Calculated properties

At the PBEsol level, Cd substituting for Zn in Mo3Zn (Pm-3n) (1 in 8) shows an energy of substitution of 1.26 eV.
According to HSE06, Se at the As position in BaMgAsH (P3m1, #156) (1 in 9) (remark: doubtful: it includes the strain energy of another functional's geometry) has an energy of substitution of 0.24 eV.
At the r2SCAN level, Pb substituting for In (site 4 of 6) in Au5Ag2In6Sb2 (P1) (1 in 12) shows an energy of substitution of 0.43 eV.
According to PBEsol, Ba substituting for Sr in SrLaPd2As2 (P-3m1) (1 in 4) has an energy of substitution of 0.08 eV.